First-principles data

1. Sc3O4F (space group Cmcm): r²SCAN r2SCAN electronic dielectric constant 3.55